First-principles data

Within r2SCAN+rVV10, NaCl-type ZnO with Ce on 2.08% of cation sites, compensated by 2.08% cation-site vacancies (fully relaxed, single Zn46CeO48 SQS) is found to have a cell volume normalised by the number of cation sites of 19.48 Å3. Within r2SCAN+rVV10, Sr and Sn co-doped wurtzite AlN (8.33% and 8.33% of cation sites, respectively) (zero stress, single Al40Sr4Sn4N48 SQS, lowest-energy unconstrained switching path found, 48 f.u. reversed) is found to have a transition-state cell volume normalised by the number of cation sites of 23.26 Å3, a c/a ratio at the transition state of 1.623 and a calculated VBM–CBM gap (at the transition state) of 1.95 eV. Within r2SCAN+rVV10, polar orthorhombic (Pca21) HfO2 with Lu on 6.25% of the cation sites and compensating vacancies on 1.56% of the O sites ((001) film at 0% biaxial strain, one quasi-random Hf30Lu2O63 cell, uniform polarization reversal through the tetragonal structure) is found to have a transition-state cell volume normalised by the number of cation sites of 33.36 Å3 and a calculated VBM–CBM gap (at the transition state) of 4.26 eV. Within r2SCAN+rVV10, GaN with 4.17% cation-site Dy doping in the layered-hexagonal (h-BN-type) phase, layers held planar (fully relaxed, single Ga46Dy2N48 SQS) is found to have a cell volume normalised by the number of cation sites of 22.64 Å3 and an axial ratio c/a of 1.413. B3-type AlN with cation-site occupancies of 12.5% Sr and 12.5% Ti (fully relaxed, single Al36Sr6Ti6N48 SQS) was studied in r2SCAN+rVV10, where its cell volume normalised by the number of cation sites equals 23.28 Å3. (Mg, W) co-doped layered hexagonal GaN with 12.5% Mg and 4.17% W on the cation sites, layers held flat (fully relaxed, single Ga40Mg6W2N48 SQS) was studied in r2SCAN+rVV10, where its cell volume normalised by the number of cation sites equals 22.45 Å3 and its axial ratio c/a equals 1.389. tin-doped HfO2 in the polar Pca2_1 phase, Sn on 6.25% of cation sites (film orientation (111), +2% biaxial strain, single quasi-random Hf30Sn2O64 supercell, lowest unconstrained path located for switching 32 formula units) was studied in r2SCAN+rVV10, where its transition-state cell volume normalised by the number of cation sites equals 33.60 Å3 and its calculated VBM–CBM gap (at the transition state) equals 4.28 eV. Within r2SCAN+rVV10, polar orthorhombic (Pca21) Hf0.5Zr0.5O2 with La on 6.25% of the cation sites, compensating vacancies on 1.56% of the O sites and uncompensated vacancies on 3.12% of the O sites (stress-free, one quasi-random Hf15Zr15La2O61 cell, uniform polarization reversal through the tetragonal structure) (remark: the tetragonal structure is distorted) is found to have a transition-state cell volume normalised by the number of cation sites of 34.17 Å3 and a calculated VBM–CBM gap (at the transition state) of 1.01 eV. Within r2SCAN+rVV10, cation–anion codoped Pca2₁ Hf0.5Zr0.5O2 (Ta on 12.5% of cation sites, N on 6.25% of anion sites) (fully relaxed, single Hf14Zr14Ta4O60N4 SQS) is found to have a cell volume normalised by the number of cation sites of 33.22 Å3 and a ⟨δ_polar⟩ of the anions from fluorite sites of 0.286 angstrom. Within r2SCAN+rVV10, polar orthorhombic (Pca21) HfO2 with Sr on 6.25% of the cation sites and compensating vacancies on 3.12% of the O sites (clamped to the polar phase's (111) plane at +2% biaxial strain, in its own lowest orientation, one quasi-random Hf30Sr2O62 cell) (remark: the best-oriented polar phase is strongly distorted) is found to have a cell volume normalised by the number of cation sites of 34.14 Å3 and a σin-plane, mean (+ tensile, − compressive) of 3.5 GPa. wurtzite Al0.67Sc0.33N with Zn on 8.33% of the cation sites and Si on 8.33% of the cation sites (stress-free, one quasi-random Al24Sc16Si4Zn4N48 cell, lowest unconstrained path found for polarization reversal in 48 formula units) was studied in r2SCAN+rVV10, where its transition-state cell volume normalised by the number of cation sites equals 23.26 Å3, its c/a ratio at the transition state equals 1.523 and its calculated VBM–CBM gap (at the transition state) equals 2.66 eV. polar orthorhombic (space group No. 29) HfO2 co-substituted with La (3.12% of cation sites) and Y (3.12% of cation sites) plus compensating O-site vacancies (1.56% of O sites) (zero stress, single Hf30LaYO63 SQS, lowest-energy unconstrained switching path found, 32 f.u. reversed) was studied in r2SCAN+rVV10, where its transition-state cell volume normalised by the number of cation sites equals 33.25 Å3 and its calculated VBM–CBM gap (at the transition state) equals 4.13 eV.